First-principles data

## Cr5O9 (chromium oxide) (P-1)
DFT-HSE06 results
maximum absolute local magnetic moment on Cr (atomic-sphere integration): 2.22 μ_B
maximum absolute local magnetic moment on O (atomic-sphere integration): 0.26 μ_B

## Rb2Ni(CO3)2 (R-3m)
DFT-HSE06 results
maximum absolute local magnetic moment on Ni (atomic-sphere integration): 1.77 μ_B

## LiTlMnI4 (I-4)
DFT-HSE06 results
maximum absolute local magnetic moment on Mn (atomic-sphere integration): 4.57 μ_B

## Rb3Sr2CeO6 (rubidium strontium cerium oxide) (C2/m)
DFT-HSE06 results
maximum absolute local magnetic moment on O (atomic-sphere integration): 0.23 μ_B

## NiSBr (Pmmn)
DFT-HSE06 results
maximum absolute local magnetic moment on Ni (atomic-sphere integration): 0.89 μ_B
maximum absolute local magnetic moment on S (atomic-sphere integration): 0.10 μ_B

## TiVF6 (titanium vanadium fluoride) (R-3)
DFT-HSE06 results
maximum absolute local magnetic moment on V (atomic-sphere integration): 2.16 μ_B
maximum absolute local magnetic moment on Ti (atomic-sphere integration): 0.13 μ_B

## monazite-type CePO4
DFT-HSE06 results
maximum absolute local magnetic moment on Ce (atomic-sphere integration): 0.95 μ_B

## CaW(PO4)2 (C2/m)
DFT-HSE06 results
maximum absolute local magnetic moment on W (atomic-sphere integration): 0.91 μ_B

## Fr2NaYbI6 (francium sodium ytterbium iodide) (Fm-3m)
DFT-HSE06 results
maximum absolute local magnetic moment on Yb (atomic-sphere integration): 0.96 μ_B

## TlFeW2O8 (thallium iron tungsten oxide) (P-3m1)
DFT-HSE06 results
maximum absolute local magnetic moment on Fe (atomic-sphere integration): 4.10 μ_B

## PtCrTaO6 (P42nm)
DFT-HSE06 results
maximum absolute local magnetic moment on Cr (atomic-sphere integration): 2.44 μ_B

## SrAcOsO6 (strontium actinium osmium oxide) (P-31c)
DFT-HSE06 results
maximum absolute local magnetic moment on Os (atomic-sphere integration): 0.43 μ_B

## La2Rh2AsPO2 (P4mm)
DFT-HSE06 results
maximum absolute local magnetic moment on Rh (atomic-sphere integration): 0.31 μ_B

## KAgCuBr5 (C2/c)
DFT-HSE06 results
maximum absolute local magnetic moment on Cu (atomic-sphere integration): 0.55 μ_B
maximum absolute local magnetic moment on Ag (atomic-sphere integration): 0.23 μ_B

## CaLaO2(O2) (Cm)
DFT-HSE06 results
maximum absolute local magnetic moment on O (atomic-sphere integration): 0.34 μ_B

## C10H14F6N2O4V2 (P-1)
DFT-HSE06 results
maximum absolute local magnetic moment on V (atomic-sphere integration): 0.72 μ_B
maximum absolute local magnetic moment on O (atomic-sphere integration): 0.10 μ_B

## K3RuO5 (potassium ruthenium oxide) (P3_121)
DFT-HSE06 results
maximum absolute local magnetic moment on Ru (atomic-sphere integration): 0.45 μ_B
maximum absolute local magnetic moment on O (atomic-sphere integration): 0.10 μ_B

## Ta2MoTe6 (tantalum molybdenum telluride) (Cm)
DFT-HSE06 results
maximum absolute local magnetic moment on Mo (atomic-sphere integration): 0.93 μ_B
maximum absolute local magnetic moment on Ta (atomic-sphere integration): 0.14 μ_B

## SrMn(PO4)2 (C2/m)
DFT-HSE06 results
maximum absolute local magnetic moment on Mn (atomic-sphere integration): 2.56 μ_B

## Ba2CaReO6 (barium calcium rhenium oxide) (P-1)
DFT-HSE06 results
maximum absolute local magnetic moment on Re (atomic-sphere integration): 0.44 μ_B

## Na2NiNpO6 (sodium nickel neptunium oxide) (I4/mmm)
DFT-HSE06 results
maximum absolute local magnetic moment on Ni (atomic-sphere integration): 0.92 μ_B
maximum absolute local magnetic moment on Np (atomic-sphere integration): 0.12 μ_B

## Na2CuScF7 (sodium copper scandium fluoride) (Pnma)
DFT-HSE06 results
maximum absolute local magnetic moment on Cu (atomic-sphere integration): 0.83 μ_B

## Ba4ScRe2O12 (barium scandium rhenium oxide) (R-3m)
DFT-HSE06 results
maximum absolute local magnetic moment on Re (atomic-sphere integration): 0.22 μ_B

## TiI2Cl (Amm2)
DFT-HSE06 results
maximum absolute local magnetic moment on Ti (atomic-sphere integration): 0.77 μ_B

## KTlNbCl6 (potassium thallium niobium chloride) (P-31c)
DFT-HSE06 results
maximum absolute local magnetic moment on Nb (atomic-sphere integration): 0.64 μ_B

## NaFe(SO4)2 (C2/m)
DFT-HSE06 results
maximum absolute local magnetic moment on Fe (atomic-sphere integration): 4.08 μ_B

## Li3Al2CrO6 (C2/m)
DFT-HSE06 results
maximum absolute local magnetic moment on Cr (atomic-sphere integration): 2.45 μ_B

## SrHgF6 (strontium mercury fluoride) (R-3m)
DFT-HSE06 results
maximum absolute local magnetic moment on Hg (atomic-sphere integration): 0.57 μ_B
maximum absolute local magnetic moment on F (atomic-sphere integration): 0.22 μ_B

## orthorhombic Li3CrF6
DFT-HSE06 results
maximum absolute local magnetic moment on Cr (atomic-sphere integration): 2.42 μ_B

## LiPaNSe (R-3m)
DFT-HSE06 results
remark: HSE06's gap comes out well under the semilocal one, so its electrons may have settled in another state
maximum absolute local magnetic moment on Pa (atomic-sphere integration): 0.53 μ_B

## Ca2TiMoO6 (calcium titanium molybdenum oxide) (P-1)
DFT-HSE06 results
maximum absolute local magnetic moment on Mo (atomic-sphere integration): 1.02 μ_B

## Ca12Co7FeO24 (calcium cobalt iron oxide) (P2)
DFT-HSE06 results
maximum absolute local magnetic moment on Fe (atomic-sphere integration): 3.98 μ_B
maximum absolute local magnetic moment on Co (atomic-sphere integration): 3.02 μ_B
maximum absolute local magnetic moment on O (atomic-sphere integration): 0.16 μ_B